Simulation summary

* antifluorite potassium oxide: the RPA on a second structure type (on r2SCAN's orbitals) RPA total energy of the rutile-type polymorph relative to this structure 72 meV atom⁻¹, absolute value of the energy difference ΔE with respect to the rutile-type polymorph in the random-phase approximation 72 meV atom⁻¹
* cubic strontium fluoride: the RPA on a second structure type (on r2SCAN's orbitals) RPA total energy of the rutile-type polymorph relative to this structure 132 meV atom⁻¹, absolute value of the energy difference ΔE with respect to the rutile-type polymorph in the random-phase approximation 132 meV atom⁻¹
* IrSi2 (Fm-3m): the RPA on a second structure type (on r2SCAN's orbitals) RPA total energy of the rutile-type polymorph relative to this structure 251 meV atom⁻¹, absolute value of the energy difference ΔE with respect to the rutile-type polymorph in the random-phase approximation 251 meV atom⁻¹